Computed values

With a collision-limit estimate on r2SCAN-D4//PBE0-D3(BJ), we obtain for the gas-phase reaction Hf(SiH3)Cl3 → HfCl3 + SiH3 (remark: not checked against measurements) a log10 of an upper bound on the high-pressure rate constant in s⁻¹ (200 °C) of -8.5, a log10 of an upper bound on the high-pressure rate constant in s⁻¹ (300 °C) of -3.9 and a log10 of an upper bound on the high-pressure rate constant in s⁻¹ (400 °C) of -0.7.
With ωB97M-V/SMD//B3LYP-D4, we obtain for cleavage of the Si–O bond in Si(CH3)3-OSiH3, a molecular model of low-k organosilicate glass, by the H2F3⁻ ion in water (3 additional explicit water molecules, 1 M etchant, direct pathway without adduct formation) (remark: this method missed its lab check) a gas-phase electronic part of the Gibbs energy barrier at 25 °C of 4.3 kJ/mol, a continuum solvation part of the Gibbs energy barrier at 25 °C of 17.4 kJ/mol, a zero-point part of the Gibbs energy barrier at 25 °C of 2.4 kJ/mol, a thermal enthalpy part of the Gibbs energy barrier at 25 °C of 3.9 kJ/mol and an entropic (-TΔS) part of the Gibbs energy barrier at 25 °C of 48.0 kJ/mol.
With ωB97M-V//ωB97X-D3(BJ), we obtain for gaseous Zn(OAc)2 (name: bis(acetato)zinc) (remark: not checked against measurements) a vertical ionization energy of 10.75 eV, an adiabatic ionization energy (the cation is rearranged) of 9.91 eV, an adiabatic electron affinity of 0.42 eV and an anion vertical detachment energy of 2.07 eV.
Calculations on the reaction RhCp(CO)2(g) + 5/4 O2(g) → Rh(s) + 3/4 CpH(g) + CO2(g) + 9/4 CO(g) + 1/4 H2O(g) with rev-vdW-DF2 (remark: this method missed its lab check, putting depositions too far uphill) yield an electronic reaction energy of -3.54 eV, a reaction free energy with each gas at 1 bar (200 °C) of -4.97 eV, a reaction free energy with each gas at 1 bar (300 °C) of -5.24 eV and a reaction free energy with each gas at 1 bar (400 °C) of -5.51 eV.
Calculations on Pt3Sb2 [Ibam] (r2SCAN cell and atomic positions, with b > a > c) with HSE06 + Boltzmann transport with a constant relaxation time (remark: the same calculation in r2SCAN missed its lab check on Hall coefficients for a constant mean free path; the mean Hall coefficient's sign depends on the scattering that is assumed) yield an ordinary weak-field Hall coefficient at 295 K (negative if electron-like) (field along a) of 2.29 ×10⁻¹⁰ m³/C, an ordinary weak-field Hall coefficient at 295 K (negative if electron-like) (field along b) of 2.27 ×10⁻¹⁰ m³/C, an ordinary weak-field Hall coefficient at 295 K (negative if electron-like) (field along c) of 0.417 ×10⁻¹⁰ m³/C and an ordinary weak-field Hall coefficient at 295 K (negative if electron-like) (averaged over directions) of 1.66 ×10⁻¹⁰ m³/C.
With r2SCAN, we obtain for the Au adatom on Al-terminated P21/m AuAl(001) (ideal cut, lowest-energy termination, cell with β = 92°) (remark: this method missed its lab check on pure metals' adatoms; its lowest form is Al vacancy plus Al adatom plus Au adatom; a lower path may exist; this ideal face wouldn't be stable in equilibrium) a migration barrier (along [010]) of 0.53 eV, an activation energy of diffusion, formation plus migration (along [010], stoichiometric crystal at 300 °C) of 0.87 eV, a migration barrier counted from the lowest metastable state on its path (along [010]) of 0.50 eV, a migration barrier (across [010]) of 0.95 eV, an activation energy of diffusion, formation plus migration (across [010], stoichiometric crystal at 300 °C) of 1.28 eV and a migration barrier counted from the lowest metastable state on its path (across [010]) of 0.92 eV.
With HSE06, we obtain for Fe on a lattice site in Si (charge +1, spin 3/2, about Cs symmetry, nucleus: Si with 3 Si at 2.32 to 2.37 Å and 1 Fe at 2.39 Å, 2.39 Å from the atom with the most spin, mean of 2 alike) (remark: not fully relaxed; may be spin-contaminated; not a gapped ground state in this method; sensitive to the k-mesh; rough, as it's sensitive to the k-mesh; the isotropic part lacks core polarization) an isotropic ²⁹Si hyperfine coupling a of 35.1 MHz and an axial ²⁹Si hyperfine coupling b (A∥ = a + 2b) of 7.27 MHz.
With harmonic transition-state theory on rev-vdW-DF2, we obtain for the decomposition of adsorbed AlCp(N(CH3)2)2 to adsorbed AlCp(N(CH3)2) and adsorbed N(CH3)2 on the Al/Rh-terminated (110) surface of RhAl (remark: this method missed its lab check on barriers) a log10 of the forward rate constant in s⁻¹ (200 °C) of 5.9, a log10 of the forward rate constant in s⁻¹ (300 °C) of 7.5, a log10 of the forward rate constant in s⁻¹ (400 °C) of 8.6, a log10 of the backward rate constant in s⁻¹ (300 °C, per site at unit coverages) of 5.3 and a log10 of the reaction probability per collision from the gas (300 °C) of 0.0.
With ωB97M-V//ωB97X-D3(BJ), we obtain for the gas-phase dissociation HfCl3(acac)⁻ → HfCl2(acac) + Cl⁻ (acac: acetylacetonato) (remark: not checked against measurements) a dissociation energy at 0 K of 2.49 eV.
With ωB97M-V//ωB97X-D3(BJ), we obtain for gaseous SnF4(C2H4) (name: (ethylene)tetrafluorotin) a C 2p share of the orbital emptied by vertical ionization of 80 %, a F 2p share of the orbital emptied by vertical ionization of 15 %, a share of the orbital emptied by vertical ionization that lies outside the free atoms' occupied shells of 4 % and a root-mean-square radius of the orbital emptied by vertical ionization of 1.6 Å.
Calculations on a P–H defect pair (P_Si–H_i) in β-Si3N4 (q = -1, S = 1/2, approximately C1 symmetry) with HSE06 (remark: this charge is never the stable one) yield a net spin on all the H atoms of 0.00 electrons, a net spin on all the N atoms of 0.31 electrons, a net spin on all the P atoms of 0.60 electrons and a net spin on all the Si atoms of 0.09 electrons.
Calculations on a surface O atom (bonded to H and Al, and to Si of the adsorbate; 0.1 Å below the adsorbate-free surface's top heavy atom) beside intact adsorbed SiH2I2 on amorphous Al2O3 with 7.2 OH per nm² (coverage 0.90 per nm²) with r2SCAN ΔSCF on r2SCAN+rVV10 geometries (remark: its lab check passed, but had no case like this; one small patch, and a learned potential made the glass; the surface is metastable, as it has a lower form; partly dissociated, with a bond stretched by over 18%; a bond of the surface opens) yield a core-level O 1s binding energy (from the vacuum level of the adsorbate-free surface, calibrated to one measured line) of 538.84 eV, a core-level O 1s binding-energy shift (relative to the substrate's own line) of 2.80 eV, an initial-state part of the O 1s shift (relative to the substrate's own line) of 2.15 eV and a final-state (screening) part of the O 1s shift (relative to the substrate's own line) of 0.65 eV.
Calculations on a free-standing (010) film of 6 cation layers cut from monoclinic (P21/c) ZrO2 (with 2 × (O replaced by NH) on each face per 27 Å² cell) with r2SCAN+rVV10 (remark: the same calculation in HSE06 missed its lab check; sensitive to the arrangement of H; the k-mesh can miss a band edge) yield an ionisation energy (from the bulk band edge, mean of both faces) of 5.95 eV.
With ωB97M-V//ωB97X-D3(BJ), we obtain for gas-phase fragmentation of the RuOCl3⁻ anion to RuCl3⁻ and atomic oxygen (remark: not checked against measurements; unsure, as CCSD(T) disagrees) a dissociation energy at 0 K of 4.11 eV.
With rev-vdW-DF2, we obtain for the reaction MoO(OH)Br2* → MoO2Br2* + H* on Si-terminated tetragonal MoSi2(112) (remark: this method puts whole depositions too far uphill; the surface itself rearranges) a reaction energy (each species adsorbed separately) of -0.17 eV.
With r2SCAN, we obtain for an O atom (bonded to 2 In and 1 Ga; 3.50 Å from the defect) at an O vacancy (charge 0; the missing O was bonded to 3 In and 1 Zn; nearest metals In at 1.5 Å, In at 2.0 Å, Zn at 2.8 Å, In at 2.8 Å and In at 3.3 Å) in low-density a-InGaZnO4 (ρ = 5.24 g/cm³) (remark: such values missed their lab check; a learned potential made the glass) a quadrupole coupling C_Q of ¹⁷O of 5.31 MHz and a field-gradient asymmetry η of 0.42.
Calculations on a free-standing (110) film of 4 cation layers cut from monoclinic (P21/c) Hf0.5Zr0.5O2 (Hf and Zr in alternate planes, bare) with HSE06 on r2SCAN+rVV10 geometries (remark: not checked against measurements; the k-mesh can miss a band edge) yield an ionisation energy (mean of both faces) of 6.82 eV, an electron affinity (mean of both faces) of 1.61 eV and a calculated band gap (counting any surface states) of 5.21 eV.
Calculations on the aqueous conversion of [HfF3(OH)(H2O)2] (octahedral, singlet) to [HfF3(OH)(H2O)4] (dodecahedral, singlet) (water in the balanced reaction taken as liquid) with LC-ωPBE-D3(BJ)/SMD//B3LYP-D4 with no outer waters (remark: not checked against measurements) yield a standard Gibbs energy change at 25 °C of 49.3 kJ/mol.
With transition-state theory on optB88-vdW//r2SCAN+rVV10, we obtain for the reaction SiH3(NSi2H6) → SiH2(NSi2H6)* + H* on bare tungsten(110) (1.13 nm² slab cell, gas phase at 10 Pa) (remark: r2SCAN+rVV10 missed its lab check on sticking probabilities) a log10 of the reverse rate constant in s⁻¹ (250 °C) of 9.6 and a log10 of the reaction probability per collision (250 °C) of 0.0.
Calculations on an O vacancy in a stack of amorphous Al2O3 between TaN(001) electrodes (2.1 Å from the electrode's outer plane at interface 2, at a site bonded to 3 Al + 1 Ta, 8.0×10¹³ per cm²) with LAK (remark: one site in one model; the defect moves or rebonds away from this site; not checked against measurements) yield a formation energy at the electrode's Fermi level (against O2 molecules) of 3.98 eV and an energy to move this site's O to the nearer interface (negative if favourable) of -1.53 eV.
Calculations on the I2 stacking fault on (0001) in Ti [P63/mmc] with RPBE on r2SCAN geometries (remark: not checked against measurements) yield a fault energy of 295 mJ/m².
Calculations on the gas-phase dissociative electron attachment e⁻ + GeH2(PMe3) → GeH2⁻ + PMe3 with PBE0-D3(BJ)//ωB97X-D3(BJ) (remark: not checked against measurements) yield a thermochemical threshold energy at 0 K of 0.47 eV.
With r2SCAN ΔSCF on r2SCAN+rVV10 geometries, we obtain for an Al atom (in CH3Al; bonded to C, and to 4 Mo of the surface) of the adsorbed product of the step AlMe2* → AlMe* + Me* (earlier: AlMe3 monomer dissociates at its bond to Me) on bare Mo(110) (coverage 0.89 per nm²) (remark: not checked against measurements; the product may have lower forms) a core-level Al 2p3/2 binding-energy shift (relative to Al bonded to 3 C in gaseous AlMe3, after adding the adsorbate-free surface's work function) of -2.79 eV, an initial-state part of the Al 2p3/2 shift (relative to Al bonded to 3 C in gaseous AlMe3, after adding the adsorbate-free surface's work function) of 0.88 eV and a final-state (screening) part of the Al 2p3/2 shift (relative to Al bonded to 3 C in gaseous AlMe3, after adding the adsorbate-free surface's work function) of -3.67 eV.
With PBE0-D3(BJ)//ωB97X-D3(BJ), we obtain for electron ionization of gaseous NBr with loss of a neutral bromine atom to leave N⁺ + 2e⁻ (remark: not checked against measurements) a thermochemical threshold energy at 0 K of 17.06 eV.